{"compound": "Au4Sb2Te3", "space_group": "C2/m", "method": "r2SCAN+rVV10", "nearest-neighbour bond length d(Au–Te) [angstrom]": 2.74, "nearest-neighbour bond length d(Au–Sb) [angstrom]": 2.79}